DFT results

With DFT (PBEsol), we obtain for SnZrCl₆ in R3̄, #148 a bulk modulus of 17 GPa.
Calculations on Sr₂Hg₂PAs in P6̄m2, #187 with HSE12+SOC yield a DOS within ~0.2 eV of EF of 0.359 states/eV per atom.
Calculations on InGa₅AlAs₇ in R3m, #160 with r2SCAN0+SOC yield a calculated Eg of 1.91 eV.
Calculations on K₂InCl₅ in C2, #5 with PET-MAD-S 1.6 (machine-learned potential) yield a heat of formation of -1.84 eV per atom.